| Compound | Symmetry | Case | Functional | Remark | Surface energy γ [J/m²] |
|---|---|---|---|---|---|
| (10-10) Mg4NiAu2 surface | R-3m, #166 | film 5.2 angstroms in thickness | rMS-RPBEl | doubtful: it includes the strain energy of another functional's geometry | 1.10 |
| L12 ZrAl3 | Pm-3m | (111) surface, 7.1 Å film | DFT-PBEsol | - | 1.32 |